First-principles data

Q: What does r2SCAN with the RPA's correction give for the neutral cobalt vacancy (V_Co) in tetragonal Al4CoY2Ge2 (space group I4/mmm, tetragonal)?
A: The formation energy of a neutral Co vacancy including the random phase approximation correction is 3.04 eV.